Calculated properties

- cation–anion codoped Pca2₁ Hf₀.₅Zr₀.₅O₂ (Ta on 12.5% of cation sites, N on 6.25% of anion sites), unstressed, one Hf₁₄Zr₁₄Ta₄O₆₀N₄ special quasi-random structure, single-domain, long axis labelled 1, positive 3 along the polarization relative to the fluorite parent phase: r2SCAN+rVV10 (remark: not checked against measurements) stiffness tensor element c11 397 GPa, stiffness tensor element c22 414 GPa, stiffness tensor element c33 410 GPa, stiffness tensor element c23 138 GPa, stiffness tensor element c13 117 GPa, stiffness tensor element c12 150 GPa
- In-La co-doped wurtzite AlN with 16.7% In and 16.7% La on the cation sites, zero stress, single Al₃₂In₈La₈N₄₈ SQS, monodomain state: r²SCAN (remark: not checked against measurements) stiffness tensor element c11 256 GPa, stiffness tensor element c12 120 GPa, stiffness tensor element c13 97 GPa, stiffness tensor element c33 281 GPa, stiffness tensor element c44 71 GPa